Ca2NbN3 (space group C2/c) by HSE06 => electron band mass 0.52 m₀
RbCoBiCl6 (space group #149) by HISS (remark: doubtful) => electron band mass 5.07 m₀
alpha-magnesium chloride, 2D sheet, 4 layers by LDA => electron band mass 0.35 m₀
ordered Sc0.375Ga0.625N (space group #119) by HLE17 => electron band mass 0.28 m₀
NbSe2Cl2 (space group #2), 2D sheet, 2 layers by HSE12 => electron band mass 3.24 m₀
AlSnO3 (space group #162) by r2SCAN => electron band mass 0.35 m₀
CaZrNi2Sb2 (space group #160) by r2SCAN (remark: doubtful: the gap is so narrow that the bands may be inverted) => electron band mass 0.49 m₀
SbSeO (space group #5) by PBEsol => electron band mass 0.40 m₀
MgCd2SSe2 (space group #36) by PBEsol => electron band mass 0.14 m₀
LuScS2Br2 (space group #25), 2D sheet, 1 layer by HSE06+D3(BJ) => electron band mass 1.02 m₀
NaSr3Sb2H (space group Immm) by HSE06 => electron band mass 0.63 m₀
SrSiV2O8 (space group P-3) by r2SCAN (remark: doubtful) => electron band mass 3.71 m₀
α-SnSe (space group Pnma), sheet, 2 layers by rev-vdW-DF2 => electron band mass 0.13 m₀
RbAuS2 (space group #63) by r2SCAN => electron band mass 0.62 m₀
ordered Zn0.5Cd0.5O2 (space group #14) by r2SCAN (remark: doubtful) => electron band mass 1.33 m₀
Na5PO4Te (space group #129) by PBEsol => electron band mass 0.36 m₀
YSc2N3 (space group Pmmn) by r2SCAN+SOC (remark: doubtful) => electron band mass 0.22 m₀
SiSbSe3 (space group #148), 2D sheet, 2 layers by HSE06+D3 => electron band mass 0.16 m₀
chalcopyrite silver gallium selenide by SOGGA (remark: doubtful: the gap is so narrow that the bands may be inverted) => electron band mass 0.05 m₀
Cs2CaCl2I2 (space group #139) by HSE06 => electron band mass 0.34 m₀
ordered Sc0.5In0.5N (space group #26) by TASK => electron band mass 0.37 m₀
MgBeSi2AsP3 (space group #1) by PBEsol => electron band mass 0.42 m₀
BaSr3Mg2Si4O14 (space group Cm) by PBEsol => electron band mass 0.44 m₀
BaTa2Se2S4 (space group #8) by r2SCAN => electron band mass 1.07 m₀
MgHg2Zn2Te5 (space group #44) by HISS => electron band mass 0.10 m₀
AgBi2S3F (space group #11) by r2SCAN+D4 => electron band mass 0.49 m₀
Mg2SbAsTe4Br2 (space group Cm) by r2SCAN (remark: doubtful) => electron band mass 0.34 m₀
P2WO8 (space group P-3m1) by HSEsol => electron band mass 0.67 m₀
arsenic trioxide (As2O3) (space group #5) by r2SCAN+D3(BJ) => electron band mass 1.18 m₀
yttrium niobate (YNbO4) (space group #13) by BLYP => electron band mass 1.89 m₀
KNaZnSe2 (space group C2/c) by PBEsol => electron band mass 0.21 m₀
ordered GaSe0.75S0.25 (space group #8) by rev-vdW-DF2 => electron band mass 0.12 m₀